crystal; symmetry; system; method; remark; surface energy [J/m2]
Ti₂W₃; C2/m; (100) surface, thickness t = 12.9 Å; EAM (force field); -; 2.69
KLaAl8; C2/m; (010) surface, 4.4 Å film; DFT-PBE; -; 0.83
SrCaO2; P-6m2; (11-20) surface, 8.5 Å film; DFT-PBE; doubtful: it includes the strain energy of another functional's geometry; 1.07
zinc-blende MgSe; F-43m; (110) surface, 4.2 Å film; DFT-PBE; -; 0.37
NaGdSSe; R3m; (112̄0) surface, thickness t = 4.1 Å; SevenNet-0 (machine-learned potential); -; 0.60
Li₄PCl; R3̄m; (112̄0) surface, thickness t = 6.3 Å; DFT-PBE; doubtful: it includes the strain energy of another functional's geometry; 0.41
AgCuPdSn; Pmn2₁; (100) surface, thickness t = 6.8 Å; PET-MAD-S 1.6 (machine-learned potential); -; 0.95
Ru2PAs; Pmn21; (010) surface, 16.9 Å film; PW91; doubtful: it includes the strain energy of another functional's geometry; 1.69
potassium hexachloromolybdate(IV); Fm3̄m; (111) surface, thickness t = 22.5 Å; PET-OMat-S (machine-learned potential); -; 0.04
molybdenum monoarsenide; P6₃/mmc; (112̄0) surface, thickness t = 5.0 Å; DFT-PBEsol; -; 1.77
NbVO₅; Cm; (010) surface, thickness t = 7.5 Å; SCAN; doubtful: it includes the strain energy of another functional's geometry; 0.53
AgCuS; Pnma; (010) surface, 5.9 Å film; PET-OMAD-S (machine-learned potential); -; 0.34
GeSi₃C₃Sn; P3m1; (112̄0) surface, thickness t = 6.7 Å; DFT (LDA); -; 1.15
AgGaNBr; R3m; (11-20) surface, 6.6 Å film; PET-OMat-S (machine-learned potential); -; 0.30
ZrPtGe; F4̄3m; (110) surface, thickness t = 10.8 Å; SevenNet-0 (machine-learned potential); -; 1.29
titanium diantimonide; I4/mcm; (101) surface, thickness t = 8.7 Å; PET-OMAD-S (machine-learned potential); -; 0.99
antifluorite lithium sulphide; Fm3̄m; (111) surface, thickness t = 16.5 Å; DFT-PBE; -; 0.33
HfSnO₄; Cmmm; (010) surface, thickness t = 10.3 Å; SevenNet-0 (machine-learned potential); -; 1.17
CrB-type HfNi; -; (001) surface, thickness t = 6.1 Å; SevenNet-0 (machine-learned potential); -; 1.82
WSiGe; Cmmm; (010) surface, 11.9 Å film; RPBE; doubtful: it includes the strain energy of another functional's geometry; 1.51
Ti₂Cd; I4/mmm; (110) surface, thickness t = 8.1 Å; PET-OMat-S (machine-learned potential); -; 1.52
MnP-type NiSi; Pnma; (100) surface, 5.1 Å film; revPBE; doubtful: it includes the strain energy of another functional's geometry; 2.06
Mo₂CoS₄; C2/m; (001) surface, thickness t = 16.1 Å; DFT (r2SCAN); doubtful: it includes the strain energy of another functional's geometry; 2.22
L12 MnNi3; Pm-3m; (111) surface, 4.0 Å film; MEAM (force field); -; 1.56
alpha-B; R-3m; (0001) surface, 4.2 Å film; DFT-PBE; doubtful: it includes the strain energy of another functional's geometry; 3.42
Sc5InN6; C2/m; (100) surface, 4.8 Å film; DFT-PBE; -; 2.93
MgCd₂Zn₂Te₅; R3m; (112̄0) surface, thickness t = 8.9 Å; DFT (LDA); doubtful: it includes the strain energy of another functional's geometry; 0.40
ScAgS₂; R3m; (112̄0) surface, thickness t = 7.4 Å; RPBE; doubtful: it includes the strain energy of another functional's geometry; 0.31
CaHfSi₂; Amm2; (010) surface, thickness t = 10.0 Å; revPBE; doubtful: it includes the strain energy of another functional's geometry; 1.35
Mg3NP; Pnma; (100) surface, 5.9 Å film; PET-OMAD-S (machine-learned potential); -; 1.05
ScInN₂; P4/mmm; (110) surface, thickness t = 9.1 Å; DFT-PBEsol; -; 1.04
anti-rutile dititanium nitride; -; (001) surface, thickness t = 7.5 Å; DFT-PBE; doubtful: it includes the strain energy of another functional's geometry; 2.71